PBEsol gives the V_Mo⁰ defect in ScMoB2 (scandium molybdenum boride) (Amm2) (28-atom cell) a density of states within about 0.4 eV of the Fermi level of 0.509 states/eV per atom.
r²SCAN+SOC gives the In_Mg defect in intermetallic Mg2YPd5 (I4/mmm) (1 in 8) a density of states within about 0.4 eV of the Fermi level of 0.322 states/eV per atom.
WC gives a neutral Mg-on-Al antisite (site 3 of 6) in MgAl10O16 (R3m) (27-atom cell) a net spin moment of the cell of 1 μB and a largest spin moment on one atom of 0.079 μB.
HSE06 predicts that a (1 1 0)-oriented CsHO surface (Pnma) (9.2 Å film) has an electron affinity of 0.67 eV.